{"compound": "Ge₂STe", "space_group": "P2₁/m", "system": "(100) surface plane, 11.5 Å thin film", "method": "DFT (r2SCAN)", "remark": "doubtful: the cells may differ in a second way, such as a distortion that only some of them made, so their differences needn't come from the stated change", "calculated band gap [eV]": 1.21}
{"compound": "TiNb2CN2", "space_group": "I4/mmm", "system": "(110) surface, 8.7 Å film", "method": "rev-vdW-DF2", "density of states within about 0.2 eV of the Fermi level [states/eV per atom]": 0.415}
{"compound": "MnAu₅Zn₂", "space_group": "Pbam", "system": "V_Au⁰ (site 1 of 3), 32-site supercell, all Δμ = 0 relative to the elemental phases", "method": "r2SCAN+rVV10", "remark": "doubtful: it includes the strain energy of another functional's geometry", "formation energy [eV]": 0.77}
{"compound": "AlTiTaO₆", "space_group": "P4₂nm", "system": "(100) surface plane, 9.2 Å thin film", "method": "hybrid DFT (HSE06)", "electron affinity [eV]": 4.78}
{"compound": "TaSi₂", "space_group": "P3₂12", "system": "Ag_Si, 1-in-18 replacement", "method": "DFT (r2SCAN)", "lattice constant a [Å]": 4.800, "lattice constant c [Å]": 6.610, "mean distance from the doped site to its 14 nearest neighbours [Å]": 2.876, "change in volume per atom [%]": 1.733}
{"compound": "YCuW₂O₈", "space_group": "P-1", "method": "evGW0@r2SCAN", "median energy of the optical transitions [eV]": 7.963}
{"compound": "double perovskite Ca₂FeMoO₆", "system": "(010) surface plane, 8.3 Å thin film", "method": "DFT (r2SCAN)", "remark": "doubtful", "magnetic moment [μB/atom]": 0.40}
{"compound": "LaAg₃In₂", "space_group": "P6₃/mmc", "system": "V_La⁰, calculated in a cell of 36 atoms", "method": "vdW-DF2", "remark": "doubtful", "density of states within about 0.4 eV of the Fermi level [states/eV per atom]": 0.467}
{"compound": "TiV2Si6", "space_group": "C222", "system": "Nb substituting for V, 1 in 8", "method": "hybrid DFT (HSE06)", "substitution energy [eV]": -0.14}
{"compound": "ZnIn₂S₄", "system": "Pb_In (4-fold site) in a sheet, 1-in-8 replacement", "method": "HSE12s", "remark": "doubtful", "work function [eV]": 6.02}
{"compound": "In₅Sn₂Bi₅", "space_group": "C2/m", "method": "WC", "density of states within about 0.4 eV of the Fermi level [states/eV per atom]": 0.501}
{"compound": "PtSi₃P₂", "space_group": "P1", "method": "hybrid DFT (HSE06)", "calculated widest gap near the Fermi level [eV]": 1.024, "calculated gap between filled and empty levels [eV]": 1.024}
{"compound": "Hf₆PdAs₂", "space_group": "P31m", "system": "Ta_Hf (4-fold site), 1-in-18 replacement", "method": "rev-vdW-DF2", "density of states within about 0.4 eV of the Fermi level [states/eV per atom]": 0.618}
{"compound": "La8Ge5Sn", "space_group": "I-4", "system": "neutral Sn-on-Ge antisite (site 1 of 2), 28-atom cell", "method": "DFT (r2SCAN)", "density of states within about 0.4 eV of the Fermi level [states/eV per atom]": 0.416}
{"compound": "BaCu2GeS3Se", "space_group": "P1", "method": "DFT (r2SCAN)", "lattice constant a [Å]": 6.173, "lattice constant b [Å]": 6.265, "lattice constant c [Å]": 6.290}
{"compound": "InAl₂B₂As₅", "space_group": "Cm", "system": "Cd_Al (site 2 of 2), 1-in-6 replacement", "method": "DFT (r2SCAN)", "lattice constant a [Å]": 6.596, "lattice constant b [Å]": 3.808, "lattice constant c [Å]": 16.40, "mean distance from the doped site to its 4 nearest neighbours [Å]": 2.533, "change in volume per atom [%]": 0.788}
{"compound": "Hf2Se3Te", "space_group": "Pm", "system": "neutral O interstitial, 24-atom cell", "method": "rVV10", "density of states within about 0.4 eV of the Fermi level [states/eV per atom]": 0.092}
{"compound": "Ga₃Al₂P₄Sb", "space_group": "Imm2", "method": "hybrid DFT (HSE06)", "lattice constant a [Å]": 3.963, "lattice constant b [Å]": 3.965, "lattice constant c [Å]": 28.00}
{"compound": "Hf₃Si", "system": "(100) film, about 11 Å thick, with zirconium in place of the outermost hafnium", "method": "DFT-PBEsol", "mean distance to the nearest neighbour [Å]": 2.694, "height between the outermost atoms [Å]": 10.03, "distance from a replaced site to the nearest atom of the rest of the film [Å]": 2.677}
{"compound": "Co2Cu5", "space_group": "C2/m", "system": "(100) surface, 4.1 Å film", "method": "DFT (LDA)", "magnetic moment [μB/atom]": 0.51}
{"compound": "Au₂Zn₃", "space_group": "P-3m1", "system": "(11-20) surface plane, 8.6 Å thin film", "method": "PBEsol+D3(BJ)", "work function [eV]": 4.63}
{"compound": "HfNb₆Mo₂", "space_group": "C2/m", "method": "HISS", "density of states within about 0.2 eV of the Fermi level [states/eV per atom]": 0.901}
{"compound": "TiMoAl₂", "space_group": "Imm2", "system": "(010) surface plane, 8.4 Å thin film", "method": "optB88-vdW", "density of states within about 0.2 eV of the Fermi level [states/eV per atom]": 0.733}
{"compound": "TaWCN", "space_group": "P-6m2", "method": "PET-OMAD-S (machine-learned potential)", "bulk modulus [GPa]": 336}
{"compound": "Ga₄NP₂As", "space_group": "Cm", "system": "(010) surface plane, 5.6 Å thin film", "method": "PET-OMAD-S (machine-learned potential)", "surface energy [J/m2]": 0.80}
{"compound": "Li6Be3Si2Ge", "space_group": "Imm2", "method": "SevenNet-l3i5 (machine-learned potential)", "shear modulus (Hill average) [GPa]": 27.68, "Young's modulus (Hill average) [GPa]": 72.90, "highest zone-centre vibration of the computed cell [cm⁻¹]": 463.1, "energy of mixing from Li2BeSi and Li2BeGe in the F-43m structure [meV/atom]": -4.845, "Poisson's ratio (Hill average)": 0.317, "longitudinal speed of sound in a polycrystal [km/s]": 6.771}
{"compound": "Y₆Bi₃TeSe₂", "space_group": "C2/m", "system": "(010) surface plane, 6.4 Å thin film", "method": "DFT (r2SCAN)", "density of states within about 0.2 eV of the Fermi level [states/eV per atom]": 0.393}
{"compound": "SnSb₃Te₆", "space_group": "Cm", "system": "sheet, number of layers: 2", "method": "SOGGA", "work function [eV]": 4.76}
{"compound": "Zr₈CN₇", "space_group": "P4/mmm", "system": "V_N⁰ (site 4 of 4), 32-site supercell, all Δμ = 0 relative to the elemental phases", "method": "DFT (LDA)", "remark": "doubtful: it includes the strain energy of another functional's geometry", "formation energy [eV]": 4.02}
{"compound": "ThS₂", "space_group": "Fm-3m", "system": "(111) surface plane, 11.4 Å thin film", "method": "DFT (r2SCAN)", "surface energy [J/m2]": 0.52}
{"compound": "Y₂RuNiGa₄", "space_group": "Amm2", "system": "Ru_Ni⁰, 32-site supercell, all Δμ = 0 relative to the elemental phases", "method": "PET-OMat-S (machine-learned potential)", "formation energy [eV]": 0.49}
{"compound": "Fe₂Co₃Ni₄", "space_group": "C2/m", "method": "hybrid DFT (HSE06)", "magnetic moment [μB/atom]": 1.65}